DFT results

With HSEsol, we obtain for ThZn₄ (I4/mmm, #139) a density of states N(E) averaged over approximately E_F ± 0.2 eV of 0.375 states/eV per atom. Calculations on the (100) surface of LaRhSiN (P4/nmm) (7.9 Å film) with r²SCAN yield a density of states N(E) averaged over approximately E_F ± 0.2 eV of 0.326 states/eV per atom.